At the MACE-MPA-0 (machine-learned potential) level, CaLi₄Se₂I₂ (space group P4/mmm, no. 123) shows a second-order elastic constant C44 of 10.52 GPa, a Poisson's ratio νH in the Hill approximation of 0.291, an isotropic aggregate VP of 3.230 km/s, a vt (polycrystal) of 1.753 km/s and a ΘD (elastic) of 192.9 K.
At the MACE-MPA-0 (machine-learned potential) level, Ge₂ZrSnO₆ (space group P4/mmm, no. 123) shows a second-order elastic constant C44 of 38.26 GPa.